DFT results

r2SCAN+U, at the excited state's structure run on CaLu2HfO6 (space group Pc) finished: E_CBM − E(Eu²⁺ 5d) = 1.61 eV